Simulation summary

formula & symmetry & system & functional & remark & equilibrium activation energy of diffusion by Zr vacancies, from its most stable site (Zr-rich) [eV] & equilibrium activation energy of diffusion by Zr vacancies, from its most stable site (B-rich) [eV] \\
\hline
ZrB2 & P6/mmm & Ag in solid solution, Δμ_i ≤ 0 and vacancy E_f ≥ 0 as the only bounds on the rich limits, no limits from other compounds & RPBE on r2SCAN geometries & the same calculation in r2SCAN missed its lab check; may not be converged with the cell's size; this route is in doubt & 11.20 & 6.54 \\